Computed values

Q: What does r²SCAN give for VCoRhGa (F-43m)?
A: The closest Co–Ga contact distance is 2.56 Å, the closest V–Co contact distance is 2.56 Å and the closest V–Rh contact distance is 2.56 Å.

Q: What does r²SCAN give for Al1 La1 (Cmcm, No. 63)?
A: The NN Al–Al separation is 2.75 Å and the closest La–Al contact distance is 3.25 Å.

Q: What does r²SCAN give for Sr2IrNbO6 (P21/m)?
A: The closest Nb–O contact distance is 1.96 Å, the closest Ir–O contact distance is 2.03 Å and the closest Sr–O contact distance is 2.44 Å.

Task: estimate the r2SCAN+rVV10 result for Bi1 Ga1 Sn1 Te1 (R3m, No. 160).
Answer: closest Ga–Sn contact distance 2.61 Å, closest Ga–Te contact distance 2.74 Å and closest Sn–Bi contact distance 2.87 Å

Task: estimate the r²SCAN result for Nb1 Pd9 Sb2 (P4/mmm, No. 123).
Answer: closest Nb–Pd contact distance 2.74 Å, NN Pd–Pd separation 2.74 Å and closest Pd–Sb contact distance 2.81 Å

Q: What does r²SCAN give for Ba1 F6 Hg2 (P-31m, No. 162)?
A: The closest Hg–F contact distance is 2.31 Å and the closest Ba–F contact distance is 2.61 Å.

Q: What does r²SCAN give for Hf4CoCu3 (Pmm2)?
A: The NN Cu–Cu separation is 2.57 Å, the closest Hf–Co contact distance is 2.61 Å, the closest Co–Cu contact distance is 2.63 Å and the closest Hf–Cu contact distance is 2.69 Å.

Q: What does r2SCAN+rVV10 give for I8 Mg3 Rb2 (C2/m, No. 12)?
A: The closest Mg–I contact distance is 2.88 Å and the closest Rb–I contact distance is 3.57 Å.